Calculated properties

In2GaBi in P2_1/m, No. 11 by r²SCAN+rVV10 => electric field gradient Vzz at Ga -5.62 ×10²¹ V/m², Ga-site field-gradient asymmetry parameter 0.43, size of the Ga NMR quadrupolar coupling CQ 23.2 MHz, highest-frequency Ga NQR line 12.0 MHz, electric field gradient Vzz at Bi -29.0 ×10²¹ V/m², Bi-site field-gradient asymmetry parameter 0.26
Ca2CoRu3Si4 in P-4m2 by DFT (r2SCAN) => electric field gradient Vzz at Ca -3.13 ×10²¹ V/m², Ca-site field-gradient asymmetry parameter 0.08, size of the Ca NMR quadrupolar coupling CQ 3.09 MHz, highest-frequency Ca NQR line 0.662 MHz, electric field gradient Vzz at Co -2.33 ×10²¹ V/m², Co-site field-gradient asymmetry parameter 0.00
Au5Sb in C2/m by DFT (r2SCAN) => electric field gradient Vzz at Sb 5.20 ×10²¹ V/m², Sb-site field-gradient asymmetry parameter 0.23, size of the Sb NMR quadrupolar coupling CQ 68.3 MHz, highest-frequency Sb NQR line 20.3 MHz
C17H18ClNO in P-1, No. 2 by r²SCAN+rVV10 => electric field gradient Vzz at O -16.6 ×10²¹ V/m², O-site field-gradient asymmetry parameter 0.07, size of the O NMR quadrupolar coupling CQ 10.3 MHz, highest-frequency O NQR line 3.09 MHz, electric field gradient Vzz at N -6.35 ×10²¹ V/m², N-site field-gradient asymmetry parameter 0.14
Y2ZnSi2 in C2/m, No. 12 by DFT (r2SCAN) => electric field gradient Vzz at Zn 1.50 ×10²¹ V/m², Zn-site field-gradient asymmetry parameter 0.18, size of the Zn NMR quadrupolar coupling CQ 4.43 MHz, highest-frequency Zn NQR line 1.32 MHz
MnNi2Ir in I-4m2 by DFT (r2SCAN) => electric field gradient Vzz at Mn -1.62 ×10²¹ V/m², Mn-site field-gradient asymmetry parameter 0.00, size of the Mn NMR quadrupolar coupling CQ 12.9 MHz, highest-frequency Mn NQR line 3.87 MHz
Rb3RhO3 in Cmcm by DFT (r2SCAN) => electric field gradient Vzz at Rh -41.8 ×10²¹ V/m², Rh-site field-gradient asymmetry parameter 0.09
Rb3KTl2I6 in C2/m, No. 12 by r²SCAN+rVV10 => electric field gradient Vzz at K 0.24 ×10²¹ V/m², K-site field-gradient asymmetry parameter 0.13, size of the K NMR quadrupolar coupling CQ 0.343 MHz, highest-frequency K NQR line 0.172 MHz, electric field gradient Vzz at Tl 1.04 ×10²¹ V/m², Tl-site field-gradient asymmetry parameter 0.10
BaSi2 in P6/mmm by DFT (r2SCAN) => electric field gradient Vzz at Ba -3.86 ×10²¹ V/m², Ba-site field-gradient asymmetry parameter 0.00, size of the Ba NMR quadrupolar coupling CQ 22.0 MHz, highest-frequency Ba NQR line 11.0 MHz, electric field gradient Vzz at Si -3.40 ×10²¹ V/m², Si-site field-gradient asymmetry parameter 0.00
Ag2Zn2Ga in C2/c, No. 15 by DFT (r2SCAN) => electric field gradient Vzz at Ga 2.43 ×10²¹ V/m², Ga-site field-gradient asymmetry parameter 0.74, size of the Ga NMR quadrupolar coupling CQ 10.0 MHz, highest-frequency Ga NQR line 5.46 MHz
SrBiInCl6 in P-31c, No. 163 by r²SCAN+rVV10 => electric field gradient Vzz at Cl 8.79 ×10²¹ V/m², Cl-site field-gradient asymmetry parameter 0.49, size of the Cl NMR quadrupolar coupling CQ 17.4 MHz, highest-frequency Cl NQR line 9.03 MHz
LiSr2CuP2 in P-6m2, No. 187 by DFT (r2SCAN) => electric field gradient Vzz at Li 0.42 ×10²¹ V/m², Li-site field-gradient asymmetry parameter 0.00, size of the Li NMR quadrupolar coupling CQ 0.407 MHz, highest-frequency Li NQR line 0.204 MHz, electric field gradient Vzz at Sr -2.43 ×10²¹ V/m², Sr-site field-gradient asymmetry parameter 0.00
C26H32N2O13 in C2 by r²SCAN+rVV10 => electric field gradient Vzz at N -7.01 ×10²¹ V/m², N-site field-gradient asymmetry parameter 0.45, size of the N NMR quadrupolar coupling CQ 3.47 MHz, highest-frequency N NQR line 2.99 MHz
C24H32CuN4O6 in P-1, No. 2 by r²SCAN+rVV10 => electric field gradient Vzz at Cu -6.92 ×10²¹ V/m², Cu-site field-gradient asymmetry parameter 0.52, size of the Cu NMR quadrupolar coupling CQ 36.8 MHz, highest-frequency Cu NQR line 19.2 MHz
HfRhAl in Pnma, No. 62 by DFT (r2SCAN) => electric field gradient Vzz at Al -1.47 ×10²¹ V/m², Al-site field-gradient asymmetry parameter 0.84, size of the Al NMR quadrupolar coupling CQ 5.22 MHz, highest-frequency Al NQR line 1.42 MHz
La2Bi2OS4F in P-4m2, No. 115 by DFT (r2SCAN) => electric field gradient Vzz at F 0.77 ×10²¹ V/m², F-site field-gradient asymmetry parameter 0.00
C24H26CuO4 in P-1 by r²SCAN+rVV10 => electric field gradient Vzz at Cu 4.20 ×10²¹ V/m², Cu-site field-gradient asymmetry parameter 0.64, size of the Cu NMR quadrupolar coupling CQ 22.4 MHz, highest-frequency Cu NQR line 11.9 MHz
Sr2Mg12In7 in P-3, No. 147 by DFT (r2SCAN) => electric field gradient Vzz at Sr -2.37 ×10²¹ V/m², Sr-site field-gradient asymmetry parameter 0.00, size of the Sr NMR quadrupolar coupling CQ 17.5 MHz, highest-frequency Sr NQR line 2.91 MHz
LiAg2Cl4 in Imma by DFT (r2SCAN) => electric field gradient Vzz at Li -0.071 ×10²¹ V/m², Li-site field-gradient asymmetry parameter 0.14, size of the Li NMR quadrupolar coupling CQ 0.068 MHz, highest-frequency Li NQR line 0.034 MHz
NbVC2 in R-3m, No. 166 by DFT (r2SCAN) => electric field gradient Vzz at Nb 1.19 ×10²¹ V/m², Nb-site field-gradient asymmetry parameter 0.08, size of the Nb NMR quadrupolar coupling CQ 9.17 MHz, highest-frequency Nb NQR line 1.53 MHz, electric field gradient Vzz at V -0.74 ×10²¹ V/m², V-site field-gradient asymmetry parameter 0.18
TaMn5Al4 in P4/mmm, No. 123 by DFT (r2SCAN) => electric field gradient Vzz at Ta -10.5 ×10²¹ V/m², Ta-site field-gradient asymmetry parameter 0.00, size of the Ta NMR quadrupolar coupling CQ 803 MHz, highest-frequency Ta NQR line 172 MHz
ScTaRu2 in Pmma, No. 51 by DFT (r2SCAN) => electric field gradient Vzz at Sc -0.91 ×10²¹ V/m², Sc-site field-gradient asymmetry parameter 0.56, size of the Sc NMR quadrupolar coupling CQ 4.83 MHz, highest-frequency Sc NQR line 1.00 MHz, electric field gradient Vzz at Ta 6.40 ×10²¹ V/m², Ta-site field-gradient asymmetry parameter 0.24
Mg2CuZn in Cmcm by DFT (r2SCAN) => electric field gradient Vzz at Mg -0.68 ×10²¹ V/m², Mg-site field-gradient asymmetry parameter 0.44, size of the Mg NMR quadrupolar coupling CQ 3.28 MHz, highest-frequency Mg NQR line 0.951 MHz, electric field gradient Vzz at Cu -3.69 ×10²¹ V/m², Cu-site field-gradient asymmetry parameter 0.76
Ni3Pt4Al in I4/mmm, No. 139 by DFT (r2SCAN) => electric field gradient Vzz at Al -0.84 ×10²¹ V/m², Al-site field-gradient asymmetry parameter 0.00, size of the Al NMR quadrupolar coupling CQ 2.99 MHz, highest-frequency Al NQR line 0.898 MHz